Computed values

At the SevenNet-l3i5 (machine-learned potential) level, trigonal barium metatantalate [#162] shows an elastic stiffness constant C44 of 32.90 GPa, a ν_VRH of 0.315, a polycrystalline longitudinal sound velocity of 4.675 km/s, a shear sound speed (polycrystalline) of 2.430 km/s and a ΘD (elastic) of 320.5 K.
According to PBEsol, tetragonal La2Pd2PBiO2 [#99] has a K0 of 80 GPa.
At the HSE06 level, tetragonal sodium bismuth fluoride [#141] (remark: doubtful) shows a mh* (harmonic average over directions) of 3.357 m₀.
At the MS2 level, rhombohedral AlGa4P2As3 [#160] shows a mh* (harmonic average over directions) of 0.185 m₀.
According to PET-OMat-S (machine-learned potential), tetragonal Ir-Ni compound IrNi [#123] has an enthalpy of formation of 0.04 eV per atom.
At the AM05 level, wurtzite-derived Mg2SbN3 [#36] shows an ε∞ (isotropic average) of 5.429 and a long-wavelength refractive index n∞ averaged over polarisation directions of 2.330.
At the r2SCAN level, tetragonal B2NP [#122] (+2% strain along [100], no Poisson relaxation) shows a strain-induced change in total energy of 5.180 meV/atom and a longitudinal stress in uniaxial tension (+) or compression (−) of 9.975 GPa.
According to WC, tetragonal Pt-Cu compound PtCu [#129] (at the lattice parameters of PtAu) has a DOS within ~0.2 eV of EF of 0.936 states/eV per atom and a ⟨vF⟩ of 3.772 10⁵ m/s.